When F(B) (site 2 of 2) in ThCr₂B₆ (Immm, No. 71) (dopant: F, 16.7%) is calculated with DFT-PBEsol, the density of states within about 0.4 eV of the Fermi energy is 0.481 states/eV per atom, the near-E_F spin polarization is 7.03 % and the M_tot per cell is 1.389 μB.
We ran rSCAN on HfWN₂ (P-6, No. 174) and found that its density of states within about 0.4 eV of the Fermi energy is 0.151 states/eV per atom.